{"formula": "Rh(111)-supported Bi4 cluster", "case": "most stable structure located, not reacted with the substrate", "xc": "r2SCAN+rVV10", "remark": "this method missed its lab check; a larger cell may hold a lower, longer shape; the program warned about an electronic state; the slab's magnetism may be an artefact", "binding energy per atom against isolated adatoms (positive if bound) [eV]": -0.01, "binding energy per atom against free atoms (positive if bound) [eV]": 4.32, "energy to split into adsorbed clusters of 2 and 2 atoms [eV]": -0.10}
{"formula": "Pt", "sg": "Fm-3m", "case": "Pt interstitial at the 60° 1/2⟨110⟩ dislocation, b = 1/2⟨110⟩, ξ ∥ ⟨110⟩, (111) glide plane, defect repeated periodically every 8.3 Å along the line", "xc": "RPBE on PBEsol geometries", "remark": "the same calculation in r2SCAN missed its lab check in other metals; may not be converged with the cell's size", "binding energy to the dislocation (positive if they attract) [eV]": 4.35}